First-principles data

Calculations on CoSi in P213 (B20 structure, in shear on (001) along [100], other stresses relaxed) with r2SCAN yield a separation of the neighboring cobalt atoms pulled apart most when sheared to 17.5% strain of 3.032 angstrom, a separation of the neighboring cobalt atoms pulled apart most when sheared to 18.6% strain of 3.073 angstrom, a separation of the neighboring cobalt atoms pulled apart most when sheared to 19.2% strain of 3.098 angstrom, a separation of the neighboring cobalt atoms pulled apart most when sheared to 20.1% strain of 3.135 angstrom and a separation of the neighboring cobalt atoms pulled apart most when sheared to 21% strain of 3.191 angstrom.